Computed values

| Formula | Functional | Si-H bond distance to the departing ligand in the reactant complex [Å] | Total Wiberg-Mayer bond order to the leaving ligand | Inverse compliance constant of the breaking bond [N/m] | net Bader charge on the leaving group in the reactant [e] | Electronic dissociation energy to unrelaxed fragments [kJ mol⁻¹] |
|---|---|---|---|---|---|---|
| gas-phase reaction SiH3(OSiH3) → SiH2(OSiH3) + H | PBE0-D3(BJ) | 1.486 | 0.92 | 280 | -0.68 | 387 |